Calculated properties

| Compound | Case | Functional | Remark | Result |
|---|---|---|---|---|
| amorphous Si3N4 surface with 4.3 NH2 nm⁻² and 4.3 NH nm⁻² | reaction MoOF4 → MoOF3* + F* at a full inhibitor layer of acetylacetone (enol) (bound by Hacac + NH2* → C5H7O2* + NH3; 3.4 per nm²), less one molecule per cell,, slab cell with a surface area of 1.16 nm² | optB88-vdW//r2SCAN+rVV10 | not checked against measurements; an unconfirmed saddle; its edge-sharing tetrahedra may be unusually reactive; one patch of a glass that a learned potential made; other bonds change too; the slab has a lower form | energy of the transition state with respect to the separated reactants 0.67 eV; activation barrier relative to the adsorbed state 1.94 eV; shift of the transition-state energy by the inhibitor, inhibited less uninhibited surface, each at its best site 1.10 eV |
| methylated a-SiO2 representing SiOCH, with surface densities of 2.8 nm⁻² for Si-CH3 and 1.4 nm⁻² for OH | reaction O-[C3H9Si]* + Ta(NtBu)(NMe2)3 → O-Ta(NtBu)(NMe2)2* + [C3H9Si]NMe2 (Ta(NtBu)(NMe2)3 = (tert-butylimido)tris(dimethylamido)tantalum) at a full inhibitor layer of (dimethylamino)trimethylsilane (bound by SiMe3(NMe2) + H* → SiC3H9* + C2H7N; 0.7 per nm²), slab cell with a surface area of 1.45 nm² | HSE06-D3(BJ)//r2SCAN+rVV10 | not checked against measurements; from a constrained structure, not a true saddle; one patch of a glass that a learned potential made; the slab may have a lower form | energy of the transition state with respect to the separated reactants 0.93 eV; activation barrier relative to the adsorbed state 2.02 eV |
| bare Ru(0001) | reaction Ru(EtCp)2 → C14H17Ru* + H* (by C-H scission; Ru(EtCp)2 = bis(ethylcyclopentadienyl)ruthenium) at a full inhibitor layer of hexanethiol (bound by HexSH → C6H13S* + ½ H2; 5.7 per nm²), 1.57 nm² cell | r2SCAN+rVV10 | not checked against measurements; a structure isn't fully relaxed; from a constrained structure, not a true saddle; the inhibitors move aside, over an unknown barrier | energy of the transition state with respect to the separated reactants 5.72 eV; activation barrier relative to the adsorbed state 6.13 eV; shift of the transition-state energy by the inhibitor, inhibited less uninhibited surface, each at its best site 8.01 eV |
| non-crystalline HfO2 | reaction Hf-O + H2O → Hf-OH + H-O of one molecule with one Hf-O bond, one typical reaction site, bond length 2.21 Å, first shell of the attacked Hf: 6 O, of the leaving O: 4 Hf at 92°, 97° and 121° to the bond | PBE0-D3(BJ) on r2SCAN+rVV10 geometries | barely checked against measurements; a learned potential made the glass; other bonds change too; probably about 0.2 eV too low, to judge by coupled cluster on molecules; the search is unsure in glasses with a metal | reaction barrier measured from the free molecule and the empty glass 1.50 eV; reaction barrier measured from the molecule's most stable state beside the bond 0.45 eV |
| clean Mo(110) surface | reaction Ru(EtCp)2 → C14H17Ru* + H* (by C-H scission; Ru(EtCp)2 = bis(ethylcyclopentadienyl)ruthenium) at a full inhibitor layer of butylphosphonic acid (bound by BuPO3H2 → PC4H10O3* + ½ H2; 5.9 per nm²), slab cell with a surface area of 1.54 nm² | rev-vdW-DF2//r2SCAN+rVV10 | not checked against measurements; a surface atom is drawn up, over an unknown barrier; an inhibitor lifts off the surface, over an unknown barrier; from a constrained structure, not a true saddle; includes a rearrangement of the surface; its electronic state is in doubt; the inhibitors move aside, over an unknown barrier | energy of the transition state with respect to the separated reactants 8.82 eV; activation barrier relative to the adsorbed state 9.27 eV; shift of the transition-state energy by the inhibitor, inhibited less uninhibited surface, each at its best site 11.52 eV |
| OH-terminated amorphous Al2O3 (7.2 OH nm⁻²) | reaction [C6H13S]* + Mo(CO)6 → [C6H13S]Mo(CO)5* + CO at a full inhibitor layer of hexanethiol (bound by HexSH + OH* → C6H13S* + H2O; 4.5 per nm²), slab cell with a surface area of 1.11 nm² | HSE06-D3(BJ)//r2SCAN+rVV10 | not checked against measurements; from a constrained structure, not a true saddle; one patch of a glass that a learned potential made; the slab has a lower form | energy of the transition state with respect to the separated reactants 2.76 eV; activation barrier relative to the adsorbed state 3.25 eV |
| clean Cu(111) surface | reaction [C6H4S]H* + RuO4 → [C6H4S]ORuO2(OH)* at a full inhibitor layer of benzenethiol (bound by PhSH → C6H5S* + ½ H2; 5.4 per nm²), slab cell with a surface area of 1.48 nm² | rev-vdW-DF2//r2SCAN+rVV10 | not checked against measurements | energy of the transition state with respect to the separated reactants 0.10 eV; ΔE_rxn (separated reactants → adsorbed products) -1.39 eV |
| bare W(110) | reaction MoCl5 → MoCl4* + Cl* at a full inhibitor layer of 3-hexyne (bound by hexyne → C6H9* + ½ H2; 3.4 per nm²), 1.48 nm² cell | optB88-vdW//r2SCAN+rVV10 | not checked against measurements; the inhibitors move aside, over an unknown barrier; the top may be a constrained point on the way into the layer | energy of the transition state with respect to the separated reactants 0.40 eV; shift of the transition-state energy by the inhibitor, inhibited less uninhibited surface, each at its best site 6.40 eV |
| bare (100) face of TiN | reaction InCp → In* + C5H5* (InCp = (cyclopentadienyl)indium), slab cell with a surface area of 1.16 nm² | rev-vdW-DF2//r2SCAN+rVV10 | r2SCAN+rVV10 missed its lab check on barriers; a lower path may exist | energy of the transition state with respect to the separated reactants -0.22 eV |
| porous OSG (SiCOH) with CH3/Si = 2/3 (Si27C18O45H54 cell) | reaction Si-O + H2O → Si-OH + H-O of one molecule with one Si-O bond, for one representative 1.63 Å Si–O bond, attacked Si coordinated by 3 O and 1 C, leaving O by 2 Si, Si–O–Si angle 134° | rev-vdW-DF2 on r2SCAN+rVV10 geometries | barely checked against measurements; the glass is a bond-switching model; probably about 0.2 eV too low, to judge by coupled cluster on molecules | reaction barrier measured from the free molecule and the empty glass 1.31 eV; reaction barrier measured from the molecule's most stable state beside the bond 1.66 eV |